Simulation summary

SiICH2CHCH2 adsorbed on RhSi(011) (MnP type, b < a < c setting) with Si termination
functional: optB88-vdW//rev-vdW-DF2
remark: the same calculation in rev-vdW-DF2 missed its lab check
formation energy w.r.t. CH4(g) + SiH4(g) + HI(g) + H2(g): 0.22 eV

(CH3)3CN-precovered Mo(110) (1.7 (CH3)3CN per nm²) with adsorbed SiH3, 1.75 nm² cell
functional: RPBE//rev-vdW-DF2
remark: the same calculation in rev-vdW-DF2 missed its lab check on clean surfaces; an adsorbed state may be short-lived
formation energy ΔE_f with respect to gaseous SiH4 and H2: -1.63 eV

SiCl2N(CH3)2 adsorbed on Si-terminated IrSi(011) (axes b < a < c)
functional: RPBE//rev-vdW-DF2
remark: the same calculation in rev-vdW-DF2 missed its lab check
formation energy with gas-phase CH4, NH3, SiH4, HCl and H2 molecules as reference: -0.56 eV

CCCC adsorbate on Ru(10-15)
functional: r2SCAN+rVV10//rev-vdW-DF2
remark: the same calculation in rev-vdW-DF2 missed its lab check
formation energy ΔE_f with respect to gaseous CH4 and H2: 5.51 eV

B2 on Si-terminated TaSi2(10-12)
functional: RPBE//rev-vdW-DF2
remark: the same calculation in rev-vdW-DF2 missed its lab check
formation energy ΔE_f with respect to gaseous BH3 and H2: -1.17 eV

Ni(cyclo[CCHCHCHCH]) adsorbed on Ni-terminated δ-Ni2Si(100) (axes b < a < c)
functional: optB88-vdW//rev-vdW-DF2
remark: the same calculation in rev-vdW-DF2 missed its lab check
formation energy with Ni(s), CH4(g) and H2(g) as reference states: 5.19 eV

NH2NH adsorbed on Rh(111) precovered with 1.3 acac per nm², 1.57 nm² cell, acac: acetylacetonate
functional: rev-vdW-DF2
remark: this method missed its lab check on clean surfaces
formation energy ΔE_f with respect to gaseous NH3 and H2: 0.40 eV

CCHCO adsorbate on Ir(211)
functional: optB88-vdW//rev-vdW-DF2
remark: the same calculation in rev-vdW-DF2 missed its lab check
reaction energy to form it from the gases CH4, H2O and H2: 3.18 eV

O-vacancy defect in amorphous In2O3, mean over sites, Fermi level at the conduction band minimum, against ½O2
functional: r2SCAN
remark: a learned potential made the glass; not checked against measurements
formation energy at charge +2: 1.85 eV

interstitial F in amorphous In-Zn oxide (In:Zn = 1:5), at a site where it rests at charge -1 as a fluoride ion, with F bonded to Zn at 1.98 Å, Zn at 1.98 Å, Fermi level at the conduction band minimum, against ½F2
functional: r2SCAN
remark: a learned potential made the glass; not checked against measurements; one site in one model
formation energy at charge -1: -3.15 eV

N_O defect in amorphous InGaZnO4 with a low mass density of 5.53 g cm⁻³, at an O site originally bonded to Zn at 1.96 Å, In at 2.05 Å, In at 2.07 Å, Fermi level at the conduction band minimum, against ½N2 and ½O2
functional: DD-PBE0
remark: a learned potential made the glass; not checked against measurements, and a related check on crystals missed; one site in one model
formation energy at charge -1: 3.36 eV

adsorbed OSiO on Si-terminated tetragonal WSi2(112)
functional: RPBE//rev-vdW-DF2
remark: the same calculation in rev-vdW-DF2 missed its lab check; the surface itself rearranges
reaction energy to form it from the gases H2O, SiH4 and H2: -1.96 eV

water molecule taken up intact or as two OH groups by an amorphous oxide of indium, gallium and zinc in the atomic ratio 3:1:2, at a site beside a void where it rests at charge 0 as two hydroxyls, with O bonded to In at 2.19 Å, In at 2.21 Å, In at 2.27 Å, and O bonded to Zn at 2.03 Å, In at 2.10 Å, Fermi level at the conduction band minimum, against water vapour
functional: r2SCAN
remark: a learned potential made the glass; not checked against measurements, and a related check on crystals missed; without dispersion; one site in one model; includes a lasting rearrangement of the glass
formation energy at charge 0: -1.41 eV

adsorbed atomic C on Si-terminated NbSi2(10-12)
functional: r2SCAN+rVV10//rev-vdW-DF2
remark: the same calculation in rev-vdW-DF2 missed its lab check
formation energy ΔE_f with respect to gaseous CH4 and H2: 2.01 eV

interstitial hydrogen near the interface of a HfO2/SiO2 stack on Si0.5Ge0.5(001) strained to the Si lattice, 0.3 Å into the Si0.5Ge0.5 from interface 1, the upper (001) face of Si0.5Ge0.5 against SiO2, bonded to 1 Ge + 1 Si at charge +1, bonded to 1 Si at charge -1, Fermi level at the VBM of Si0.5Ge0.5, against H2 molecules
functional: HISS
remark: one site in one model; a lower state of another sort isn't counted; not checked against measurements
formation energy of the defect with charge q = 0: 1.36 eV

Ru(cyclo[C(CHCH3)CHCHCHCH])(EtCp) adsorbed on Al-terminated RuAl(100)
functional: optB88-vdW//rev-vdW-DF2
remark: the same calculation in rev-vdW-DF2 missed its lab check; a bond is so stretched that an adsorbate may be little more than its pieces
formation energy with Ru(s), CH4(g) and H2(g) as reference states: 12.43 eV

surface-bound cyclo-CCHCHCHCHCH on Si-terminated, (210)-oriented TiSi (unit cell with b < c < a)
functional: RPBE//rev-vdW-DF2
remark: the same calculation in rev-vdW-DF2 missed its lab check
formation energy ΔE_f with respect to gaseous CH4 and H2: 7.88 eV

CH2CH adsorbed on the (110) facet of tetragonal-phase MoSi2 terminated by molybdenum and silicon
functional: r2SCAN+rVV10//rev-vdW-DF2
remark: the same calculation in rev-vdW-DF2 missed its lab check
formation energy ΔE_f with respect to gaseous CH4 and H2: 1.79 eV

Ni/Si-terminated NiSi(111) with adsorbed CHOH
functional: RPBE//rev-vdW-DF2
remark: the same calculation in rev-vdW-DF2 missed its lab check
reaction energy to form it from the gases CH4, H2O and H2: 1.96 eV

N_O in amorphous Ga-Zn oxide (Ga:Zn = 2:1), at an O site originally bonded to Ga at 1.85 Å, Ga at 1.90 Å, Ga at 1.90 Å, Fermi level at the conduction band minimum, against ½N2 and ½O2
functional: HSE06
remark: a learned potential made the glass; not checked against measurements, and a related check on crystals missed; one site in one model
formation energy at charge +1: 5.73 eV
formation energy at charge -1: 2.65 eV

C on Si's site near the interface of SiO2 on the polar faces of 4H-SiC, 1.4 Å into the 4H-SiC from interface 2, the C face, (000-1), of 4H-SiC against SiO2, at a site bonded to 4 C, Fermi level at the VBM of 4H-SiC, against graphite and Si
functional: HSE06
remark: one site in one model; includes a wider rearrangement of the stack; not checked against measurements
formation energy of the defect with charge q = +2: 2.34 eV
formation energy of the defect with charge q = -2: 10.37 eV

O vacancy near the interface of SiO2 on polar GaN surfaces, 1.4 Å into the amorphous SiO2 from interface 2, the N face, (000-1), of GaN against SiO2, at a site bonded to 2 Si, Fermi level at the VBM of GaN, against O2 molecules
functional: HISS
remark: one site in one model; includes a wider rearrangement of the stack; not converged with the cell's size; not checked against measurements
formation energy of the defect with charge q = +2: -0.40 eV

atomic H adsorbed on Si-terminated ZrSi2(021) (axes c < a < b)
functional: rev-vdW-DF2
remark: this method missed its lab check
formation energy relative to H2(g): -0.56 eV

interstitial H near the orthorhombic Hf0.5Zr0.5O2(100)/amorphous SiO2 interface, 4.1 Å into the orthorhombic Hf0.5Zr0.5O2 from interface 2, bonded to 1 O at charge +1, bonded to 1 Hf + 2 Zr at charge -1, Fermi level at the VBM of orthorhombic Hf0.5Zr0.5O2, against H2 molecules
functional: HISS
remark: one site in one model; its depth differs with its charge; not checked against measurements
formation energy of the defect with charge q = +1: -3.91 eV